Crystal, Space group, Case, Method, Remark, E_f [eV]
K2GeAs2, "Ibam, orthorhombic", "neutral V_Ge center, 30-atom cell, from the pure elements", PET-OMat-S (machine-learned potential), -, 2.98
ZnAlInSe4, "I-4, tetragonal", "neutral V_Al center, 35-atom cell, from the pure elements", MACE-MPA-0 (machine-learned potential), -, 4.57
LiH (lithium hydride), "R-3m, rhombohedral", "neutral V_Li center, under -2.4% of biaxial strain in the (111) plane, 54-atom cell, H-rich", GGA-PBEsol, -, 2.19
W2NiAl5, "P4/mmm, tetragonal", "neutral Al_W center (next to 8 Al and 4 Ni), 32-atom cell, from the pure elements", PET-OMat-S (machine-learned potential), -, 0.10
ZrHfS2Se2, P-3m1, "neutral Zr-on-Hf antisite, 24-atom cell, from the pure elements", r²SCAN, doubtful: it includes the strain energy of another functional's geometry, 0.00
CdZnTe2, P-4m2, "neutral Cd vacancy, 32-atom cell, from the pure elements", MACE-MPA-0 (machine-learned potential), -, 1.41
CsCl-type LiHg, "Pm-3m, cubic", "neutral V_Li center, 32-atom cell, Li-rich", GGA-PBE, -, 0.98
MgCd4ZnS6, "P3m1, trigonal", "neutral V_S center (site 2 of 6), 36-atom cell, from the pure elements", r²SCAN, -, 2.85
Mg2Ni3P, "R-3m, rhombohedral", "neutral V_P center, 24-atom cell, from the pure elements", GGA-PBEsol, doubtful: it includes the strain energy of another functional's geometry, 3.38
W2MoN3, "P3m1, trigonal", "neutral V_N center (site 5 of 6), 48-atom cell, from the pure elements", PET-OMat-S (machine-learned potential), -, 1.55
ordered In0.25Ga0.75Sb, "P-43m, cubic", "neutral Sb_Ga center, 32-atom cell, from the pure elements", r²SCAN, -, 1.88
SnGe3SSe3, "Pm, monoclinic", "neutral V_Sn center, 32-atom cell, from the pure elements", PET-OMat-S (machine-learned potential), doubtful: it includes the strain energy of another functional's geometry, 1.32
4H-BaRuO3, P63/mmc, "neutral Ru vacancy, 40-atom cell, from the pure elements", GGA-PBEsol, -, 1.85
HfSi5N8, I-4, "neutral N interstitial, 28-atom cell, from the pure elements", LDA, doubtful: it includes the strain energy of another functional's geometry, 2.09
SnGa4Se7, Pc, "neutral Ga vacancy (site 3 of 4), 24-atom cell, from the pure elements", GGA-PBEsol, -, 2.73
W2Mo2GeSi7, "Pm, monoclinic", "neutral V_Si center (site 1 of 7), 24-atom cell, from the pure elements", GGA-PBE, doubtful: it includes the strain energy of another functional's geometry, 2.35
Ga3AsSb2, "P3m1, trigonal", "neutral Sb_As center, 24-atom cell, from the pure elements", GGA-PBEsol, doubtful: it includes the strain energy of another functional's geometry, 0.14
MoSi3C4, "P3m1, trigonal", "neutral V_Mo center, 32-atom cell, from the pure elements", LDA, doubtful: it includes the strain energy of another functional's geometry, 3.19
ordered Ga0.5Al1.5O3, "R3, rhombohedral", "neutral V_O center (site 1 of 2), 40-atom cell, from the pure elements", MACE-MPA-0 (machine-learned potential), -, 6.21
Sn3Ge3N8, Pm, "neutral N vacancy (site 2 of 8), 28-atom cell, from the pure elements", GGA-PBE, doubtful: it includes the strain energy of another functional's geometry, 1.34
Sc4Y2O9, "R3, rhombohedral", "neutral Sc_Y center (7-fold site), 60-atom cell, from the pure elements", r2SCAN+D3(BJ), doubtful: it includes the strain energy of another functional's geometry, 0.33
LiF (lithium fluoride), -, "neutral Li_i center, 54-atom cell, Li-rich", GGA-PBE, -, 4.84
HfZr2N3, P-3m1, "neutral N interstitial, 24-atom cell, from the pure elements", PET-OMAD-S (machine-learned potential), -, 3.30
WMo3S4Se4, "P3m1, trigonal", "neutral V_Mo center (site 3 of 3), 36-atom cell, from the pure elements", r2SCAN+D3(BJ), -, 6.04
HfZr2S6, P-3m1, "neutral Zr-on-Hf antisite, 36-atom cell, from the pure elements", GGA-PBEsol, doubtful: it includes the strain energy of another functional's geometry, 0.17
Te11Se, "P1, triclinic", "neutral Se_Te center (site 1 of 6), 36-atom cell, Te-rich", PBE+D4, doubtful: it includes the strain energy of another functional's geometry, -0.23
SnSSe, "P63mc, hexagonal", "neutral S_Se center, under +1.6% of biaxial strain in the (0001) plane (on the ordered crystal's own axes), 24-atom cell, from the pure elements", PBE+D3, -, -0.17
TaMoTe4, P-6m2, "neutral Ta vacancy, 24-atom cell, from the pure elements", MACE-MPA-0 (machine-learned potential), doubtful: it includes the strain energy of another functional's geometry, 1.90
ordered Cd0.5Hg0.5Te, "R3m, rhombohedral", "neutral Te_Hg center, 28-atom cell, from the pure elements", GGA-PBEsol, doubtful, 1.56
MoN (molybdenum mononitride), "P63/mmc, hexagonal", "neutral V_N center, 32-atom cell, Mo-rich", GGA-PBE, doubtful: it includes the strain energy of another functional's geometry, 0.37
InGaAl2O6, "R3, rhombohedral", "neutral In_Al center (site 2 of 2), 40-atom cell, from the pure elements", PBEsol+D3(BJ), doubtful: it includes the strain energy of another functional's geometry, 4.06
ordered In0.25Ga0.75N, "Pm, monoclinic", "neutral V_N center (site 4 of 4), 32-atom cell, from the pure elements", MACE-MPA-0 (machine-learned potential), -, 1.81